{"formula": "interstitial H in a-InGaZnO4 cooled at a rate of 270 K ps⁻¹", "case": "mean over O sites bonded to 3 In + 1 Ga", "xc": "r²SCAN", "remark": "a learned potential made the glass; not checked against measurements", "energy relative to the mean O site, charge state +1 [eV]": 0.33}
{"formula": "interstitial H in amorphous In-Zn oxide (In:Zn = 1:5)", "case": "mean over O sites bonded to 2 In + 1 Zn", "xc": "r²SCAN", "remark": "a learned potential made the glass; not checked against measurements", "energy relative to the mean O site, charge state +1 [eV]": -0.22}
{"formula": "H at an interstitial site in amorphous In-Ga-Zn oxide (In:Ga:Zn = 1:3:2 at. ratio)", "case": "mean over O sites bonded to 2 In + 1 Ga + 1 Zn", "xc": "r²SCAN", "remark": "a learned potential made the glass; not checked against measurements", "energy relative to the mean O site, charge state +1 [eV]": 0.11}
{"formula": "H_i in a-In-Zn-O (In:Zn = 1:1)", "case": "mean over O sites bonded to 3 In + 1 Zn", "xc": "r²SCAN", "remark": "a learned potential made the glass; not checked against measurements", "energy relative to the mean O site, charge state +1 [eV]": 0.11}
{"formula": "oxygen vacancy in amorphous In–Ga–Zn–O (In:Ga:Zn = 3:2:1)", "case": "mean over O sites bonded to 1 In + 1 Ga + 1 Zn", "xc": "r²SCAN", "remark": "a learned potential made the glass; not checked against measurements", "energy relative to the mean O site, charge state +2 [eV]": -0.05}